Simulation summary

r2SCAN+U predicts that CaCu3SnTc3O12 (R-3) has a heat of formation of -1.7 eV per atom.

r2SCAN meta-GGA predicts that the (131) surface plane of Ir5Mn8Ti (Cmmm, #65) has an E_surf of 2.3 J/m².

r2SCAN+rVV10 gives the (001) surface plane of CrITe (Pmmn, #59) an E_surf of 0.1 J/m².

r2SCAN meta-GGA gives CTh (P6_3/mmc, #194) a mass per unit volume of 10.59 g/cm^3, an E_compound − E_competing phases of 42 meV per atom, a cohesive energy of 7.15 eV per atom and a N(EF) of 0.42 per eV per atom. In the lab, CTh (Fm-3m) shows a cohesive energy of 1435 kJ/mol (heats of formation). In the lab, CTh (cubic, Fm-3m) shows a density of 10.6 g/cm³ (298 K).

r2SCAN meta-GGA predicts that AsCo4Mn2Sb (P4/mmm, #123) has a maximum magnetic moment on an individual atom of 3.60 Bohr magnetons, a net magnetization of 1.39 T, a modulus of the electron spin polarization P(EF) of 100 % and an energy gain of the FM state over the most stable alternative spin configuration of 193 meV per magnetic atom.

r2SCAN meta-GGA gives BW2 (Fddd, #70) a heat of formation of -0.3 eV per atom. Measurements on BW2 (tetragonal C16 CuAl2-type, I4/mcm) find a formation enthalpy of -65.3 kJ/mol (298 K).

r2SCAN+rVV10 predicts that Bi2Te3-type In2Te3 has a magnetization M of 0.0 μB/atom.

r2SCAN+D4 predicts that Fe3S3SeV (Cc, #9) has a bulk elastic modulus of 89 GPa.

r2SCAN meta-GGA predicts that CaRu2O6 (Pnma) has a maximum magnetic moment on an individual atom of 1.26 Bohr magnetons and a net magnetization of 0.00 T.

r2SCAN+rVV10 gives InMo2N3 (P21) a mass per unit volume of 7.71 g/cm^3, an E_compound − E_competing phases of 18 meV per atom, a cohesive energy of 5.34 eV per atom and a N(EF) of 0.15 per eV per atom.

r2SCAN meta-GGA predicts that BaNi3Ta5 (Pbcm, #57) has a maximum magnetic moment on an individual atom of 0.09 Bohr magnetons, a net magnetization of 0.00 T and a modulus of the electron spin polarization P(EF) of 0.00 %.

r2SCAN meta-GGA predicts that Co4Fe3 (R3, #146) has a heat of formation of 0.0 eV per atom.

r2SCAN+rVV10 predicts that AsFZr (P4/nmm, #129) has a mass per unit volume of 6.77 g/cm^3, an E_compound − E_competing phases of 107 meV per atom, a cohesive energy of 5.60 eV per atom and a N(EF) of 0.08 per eV per atom.

r2SCAN meta-GGA gives AsB2V5 (I4/mcm, #140) a magnetization M of 0.0 μB/atom.

r2SCAN+U+rVV10 gives FeO6Sb3 (P2_1/c, #14) a theoretical E_gap of 2.2 eV.

r2SCAN+U gives AlCo2LaO5 (P1, #1) a mass per unit volume of 6.21 g/cm^3 and an E_compound − E_competing phases of 54 meV per atom.

r2SCAN meta-GGA gives Co19IrY4 (Amm2, #38) a mass per unit volume of 8.19 g/cm^3, an E_compound − E_competing phases of 50 meV per atom, a cohesive energy of 4.83 eV per atom and a N(EF) of 0.80 per eV per atom.

r2SCAN+U gives Mo2O4Zn (Fd-3m, #227) a magnetization M of 0.0 μB/atom.

HSE06 hybrid DFT gives Ag2O6SbTa (Imm2, #44) a theoretical E_gap of 2.2 eV.

r2SCAN meta-GGA predicts that Tl2NpO6 (Pbcn) has an atomic volume of 14 A^3/atom.

r2SCAN+U gives AuO6V3 (P2_1, #4) (remark: the magnetic order is undecided) a maximum magnetic moment on an individual atom of 0.94 Bohr magnetons, a net magnetization of 0.28 T, a modulus of the electron spin polarization P(EF) of 78 % and an energy gain of the FM state over the most stable alternative spin configuration of 0.0 meV per magnetic atom.

r2SCAN meta-GGA predicts that BrC2ClSSc4 (P6_3mc, #186) has a mass per unit volume of 3.54 g/cm^3, an E_compound − E_competing phases of 7 meV per atom and a cohesive energy of 5.71 eV per atom.

PET-OMat, harmonic, on a structure that the potential relaxed and DFT didn't predicts that BaMnSbSe4 (Pnnm, #58) has a wavenumber of the lowest-lying q = 0 optical phonon computed with an ML potential (negative for an unstable mode) of 30 cm^-1, a highest Γ-point phonon frequency without LO-TO splitting (machine-learning potential) of 238 cm^-1, a phonon ω_min over cell-doubling q (ML potential, < 0 if imaginary) of 15 cm^-1, an imaginary soft-mode frequency from an ML potential (most negative value, 0 if none) of 0 cm^-1, a MLIP maximum phonon frequency of 244 cm^-1 and an average vibrational frequency calculated with a machine-learned force field of 113 cm^-1.

r2SCAN meta-GGA predicts that CCrTi3 (C2/m, #12) has a heat of formation of -0.3 eV per atom.

r2SCAN meta-GGA predicts that As2Ba2Ni (C2/m, #12) has a mass per unit volume of 5.47 g/cm^3, an E_compound − E_competing phases of 106 meV per atom, a cohesive energy of 3.86 eV per atom and a N(EF) of 0.27 per eV per atom.

r2SCAN+DMFT at 600 K gives LuO3V perovskite a spectral weight on magnetic ions normalised to the total at the poorer edge of the DMFT energy gap, assigned 0 if there is no gap or a broad band sets it of 84 %.

r2SCAN+rVV10 gives Co5SiP2 (P-3m1) a heat of formation of -0.2 eV per atom.

r2SCAN meta-GGA gives Ca3NbO6 (R-3) an ε at σ_max in tension of 20 % and an ideal tensile strength along the c axis of 15.9 GPa.

HSE06+D3 gives CsTl3In4Se6 (C2/m) a theoretical E_gap of 0.7 eV.

r2SCAN+U predicts that FeO4RbSi (P6_3, #173) has a shear modulus G of 29 GPa and an elastic modulus of 75 GPa.

r2SCAN meta-GGA gives Y2TiN2 (P4/nmm) a maximum magnetic moment on an individual atom of 0.42 Bohr magnetons, a net magnetization of 0.00 T, a modulus of the electron spin polarization P(EF) of 0.00 % and an energy gain of the FM state over the most stable alternative spin configuration of -28 meV per magnetic atom.

r2SCAN+rVV10 gives FeScSe3 (C2/m, #12) a heat of formation of -1.1 eV per atom.